First-principles data

1. NiSi in Pnma, No. 62, isolated [010] nanowire with a diameter of 2.04 nm, made, 92 atoms per repeat, as Ni46Si46: DFT (r2SCAN) broken-bond fraction of the ideal bulk-truncated structure (bulk bonds ≤ 2.72 Å) 12 %, fraction of undercoordinated atoms in the ideal bulk-cut structure 35 %
2. Mo3Al in Pm-3n, No. 223, isolated [111] nanowire with a diameter of 0.74 nm, made, 24 atoms per repeat, as Al6Mo18: DFT (r2SCAN) broken-bond fraction of the ideal bulk-truncated structure (bulk bonds ≤ 3.32 Å) 37 %, fraction of undercoordinated atoms in the ideal bulk-cut structure 88 %
3. ScAl in Pm-3m, No. 221, isolated [110] nanowire with a diameter of 0.45 nm, made, 4 atoms per repeat, as Al2Sc2: DFT (r2SCAN) broken-bond fraction of the ideal bulk-truncated structure (bulk bonds ≤ 3.51 Å) 64 %, fraction of undercoordinated atoms in the ideal bulk-cut structure 100 %
4. OsSi in Pm-3m, free-standing 0.57 nm diameter [100] nanowire, 6 atoms per repeat, as Os3Si3: DFT (r2SCAN) broken-bond fraction of the ideal bulk-truncated structure (bulk bonds ≤ 3.05 Å) 43 %, fraction of undercoordinated atoms in the ideal bulk-cut structure 100 %